| Formula | Symmetry | Theory | Calculated band gap [eV] | measured |
|---|---|---|---|---|
| InLiSe₂ | Pna2₁ | r2SCAN | 2.16 | band gap = 2.83 eV (298 K) |
| OsMg₂H₆ | Fm3̄m | HSE06 | 4.66 | - |